Simulation summary

* Al7O9 (space group C2/m, No. 12): r²SCAN shear modulus G 75 GPa, Young's modulus 189 GPa